## (31-3) Nb7P4 surface (space group C2/m)
r²SCAN results
WF: 4.11 eV

## (211) Nb6OsAl surface (space group Pm-3)
r²SCAN results
WF: 4.00 eV

## (114) alpha-MgPd3 surface
r²SCAN results
WF: 4.59 eV

## (130) Ti2GeSi3 surface (space group C222_1)
PBEsol results
WF: 4.15 eV

## Ti5Ir (space group Cmmm), (011) surface
r²SCAN results
WF: 3.64 eV

## (151) LiPdCd3 surface (space group Cmcm)
r²SCAN results
WF: 4.14 eV

## TaMo2 (space group I4/mmm), (110) surface
r²SCAN+rVV10 results
WF: 4.69 eV

## Cu3Au4 (space group I4/mmm), (107) surface
RPBE results
WF: 4.79 eV

## (01-3) LaTi7Ta8C16 surface (space group P-1)
r²SCAN results
WF: 3.35 eV

## (221) Nb6InBi surface (space group Pm-3)
r²SCAN results
WF: 3.84 eV

## Co2FeSi (space group Fm-3m), (331) surface
r²SCAN results
WF: 4.37 eV

## (001) CaNbO3 surface (space group Pnma)
r²SCAN+rVV10 results
WF: 2.90 eV